Simulation summary

| Compound | Symmetry | Case | Functional | Electron work function [eV] |
|---|---|---|---|---|
| long-period superstructure epsilon-Cu$_3$Sn | - | (130) face | r2SCAN meta-GGA | 4.52 |
| Ti2Mo4CoAl | R-3m | (11-23) surface | r2SCAN meta-GGA | 4.17 |
| Ni$_2$Ga$_2$Ge | P$\bar{3}$m1 | (01$\bar{1}$3) face, no spin | r2SCAN meta-GGA | 4.64 |
| ZrTaCuGeSi2Se | P4/nmm | (001) surface | r2SCAN meta-GGA | 4.86 |